Simulation summary

r²SCAN gives rhombohedral BiSc(BO₃)₂ [R-3] a Bi 6s PDOS per atom integrated over occupied states of 1.9, a bismuth 6s band centre (filled states only, valence band top at zero) of -8.21 eV, a Bi 6p PDOS per atom integrated over occupied states of 1.2, a bismuth 6p band centre (filled states only, valence band top at zero) of -4.22 eV, a Sc 3d PDOS per atom integrated over occupied states of 1.1 and a scandium 3d band centre (filled states only, valence band top at zero) of -3.59 eV.
r²SCAN predicts that YUPu2N4 [P2/m] has an enthalpy of formation of -1.69 eV atom⁻¹.
r2SCAN+rVV10 predicts that triclinic C₁₆H₁₅ [P-1] has an electron effective mass m_n* (density of states) of 3.5 m_e, a conduction band effective density of states N_c at 300 K of 1.7e+20 cm⁻³, a CB1–CB2 separation of 1.66 eV, an effective mass of a hole (m*_h) of 2.8 m_e, a m*_DOS,h of 3.6 m_e and a hole effective density of states (Nv) at 300 K of 1.7e+20 cm⁻³.
r2SCAN shifted to the HSE06 gap + SOC gives monoclinic Pb₇Bi₄Se₁₃ [C2/m] a static index of refraction (electronic only) of 4.56, an electronic dielectric constant of 20.8, a n(589 nm) of 4.94, a birefringence Δn at long wavelengths of 0.778, a Δn(589 nm) of 0.316 and a threshold energy for direct absorption of 1 per micrometer of 0.62 eV.
r2SCAN+U predicts that KCoO2 [I-42d] has a C11 of 139 GPa, a C12 of 41.3 GPa, a C13 of 45.2 GPa, a C33 of 62.2 GPa, a C44 of 33.4 GPa and a C66 of 17.1 GPa.
r²SCAN predicts that tetragonal Cs₂TlPaF₈ [I-4m2] has an average volume per atom of 21.3 Å³/atom.
r²SCAN predicts that hexagonal ordered Sr₀.₅Ca₀.₅Sn₃ [P-6m2] has a reflectivity at 450 nm of 66 %, a reflectivity at 550 nm of 71 %, a reflectivity at 633 nm of 73 % and a reflectivity at 650 nm of 73 %.
r²SCAN predicts that hexagonal IrZn₁₅ [P-6m2] has an avg. Bader charge (Ir) of -1.10 e and an avg. Bader charge (Zn) of 0.07 e.
r²SCAN gives monoclinic Pt₂Bi [C2/m] a width of the hyperbolic frequency range of 0.00 eV and an average interband dielectric loss factor ε″ over the 800–2500 nm band of 42.
HSE06 gives La6Ga11TaO28 [C2] a calculated band gap E_g of 5.32 eV.
r²SCAN predicts that LuCrB4 [Pbam] has a maximum sphere-projected spin moment of 1.52 Bohr magnetons and an energy of the most stable non-altermagnetic spin configuration with respect to the most stable altermagnetic one of -177 meV per magnetic atom.
r²SCAN predicts that tetragonal Ag₂CdSiO₄ [I-4] has a bulk-to-shear modulus ratio of 5.89, a longitudinal acoustic velocity of 4.37 km s⁻¹, a transverse speed of sound of 1.62 km s⁻¹, a v_m of 1.84 km s⁻¹, a Debye temperature of 232 K and a minimum lattice thermal conductivity κ_min of 0.76 W/m-K.